When Sr₂ZrHfO₆ (Amm2) (started as Amm2) is calculated with DFT-PBEsol, the lattice constant a is 8.225 Å, the lattice constant b is 5.812 Å, the lattice constant c is 5.863 Å, the density is 6.410 g/cm³, the mean distance to the nearest neighbour is 2.152 Å and the shortest distance from Zr to another atom is 2.025 Å. When Na₂AgSn (P6₃/mmc) (+1.5% uniaxial strain along [0001]) is calculated with DFT-PBE, the lattice constant a is 4.853 Å, the lattice constant c is 10.58 Å, the density is 4.196 g/cm³, the mean distance to the nearest neighbour is 3.050 Å, the shortest distance from Sn to its first shell of neighbours is 2.802 Å and the longest distance from Sn to its first shell of neighbours is 2.802 Å. We ran B3LYP on Pb₃ZrTi₂O₉ (P4mm) (+0.75% biaxial strain in the (001) plane) and found that its calculated band gap is 3.40 eV. When ScGaAl₂N₄ (P4̄2m) is calculated with SevenNet-l3i5 (machine-learned potential), the energy of formation is -1.18 eV per atom. We ran DFT-r2SCAN on α-Sr₃P₂O₈ (+2% uniaxial strain along [11-20]) and found that its hole mass (harmonic mean over directions) is 2.131 m_e, its energy relative to the unstrained cell is 1.714 meV/atom and its uniaxial stress, positive in tension is 2.276 GPa. We ran SevenNet-l3i5 (machine-learned potential) on SrHfO₃ (P4/mbm) and found that its volume is 14.0 Å³ per atom. We ran DFT-PBE on Li₂TiWO₆ (R3) (-0.75% uniaxial strain along [0001]) and found that its mean transverse strain is 0.180 %. When In₂SeS (P6̄m2) is calculated with PBE+D3(BJ), the lowest optical phonon at the zone centre (negative if imaginary) is 20.12 cm⁻¹.